r2SCAN run on YAl₂Ga₆ (space group #191) (remark: doubtful) finished: lattice parameter along the a axis = 7.816 Å, lattice parameter c = 3.110 Å